DFT (r2SCAN) gives orthorhombic LaMnAl in Imma, orthorhombic a volume of 22 Å³ per atom.